compound & system & theory & remark & mean energy of the second-lowest Sc d level in the conduction band (above the valence band edge) [eV] & bottom of the second-lowest Sc d level in the conduction band (above the valence band edge) [eV] & top of the second-lowest Sc d level in the conduction band (above the valence band edge) [eV] & filling of the second-lowest Sc d level in the conduction band [%] & share on Sc of the second-lowest Sc d level in the conduction band [%] \\
\hline
F-43m InP with [Sc_In] = 1.2×10²¹ cm⁻³ (6.25% of In sites) & neutral dopants in a periodic supercell, lattice constants fixed at the undoped r2SCAN+rVV10 values, without SOC & LAK on r²SCAN geometries & not checked against measurements & 4.20 & 4.00 & 4.37 & 0.0 & 31 \\